zirconium disilicide (Cmcm), Sᵢ diffusion, host Si pushed off its site and replaced by S in the relaxed initial state
functional: r2SCAN+rVV10 on rescaled r2SCAN geometries
remark: not checked against measurements
activation energy for migration along [100] neglecting zero-point energy: 1.13 eV
Em along [100] (incl. r2SCAN ZPE): 1.12 eV